Computed values

Formula  Space group  System  Theory  Formation energy [eV/atom]
rhombohedral K₄ZnPAs  No. 160  -  MACE-MPA-0 (machine-learned potential)  -0.43
rhombohedral ordered HTa₀.₅Nb₀.₅O₃  No. 148  -  PBE  -1.91
Zn2SeTe  Pm  Pm order with 44% unlike pairs  PET-OMat-S (machine-learned potential)  -0.57
orthorhombic Y₂Se₃ (yttrium selenide)  No. 62  -  rev-vdW-DF2  -1.95